Calculated properties

When the etch step (*Ge)Si(OH)3 + HCl(g) → *GeH + SiCl(OH)3(g) (HCl breaking the last Si-Ge back bond) on (111) surface of germanium with every outermost atom terminated by a single hydrogen atom (cell area 1.25 nm²) is calculated with r2SCAN+rVV10, the d(Ge–H) of the new bond in the product is 1.54 Å.